First-principles data

HNEtMe adsorbed on bare TiN(100), coverage 0.86 per nm², intact / vdW-DF2 / shortest bond from adsorbate N to surface Ti 2.45 Å
SiMe3(NMe2) adsorbed on hydroxylated anatase TiO2(001), with 4.7 terminal OH per nm², coverage 0.78 per nm², intact / r²SCAN+rVV10 (remark: the real surface's reconstruction is left out; at best metastable, as a reacted form is lower in r2SCAN+rVV10) / shortest bond from adsorbate N to surface Ti 2.44 Å / largest change in Si-N bond length on adsorption 0.082 Å / largest change in C-N bond length on adsorption 0.036 Å / largest change in C-H bond length on adsorption -0.014 Å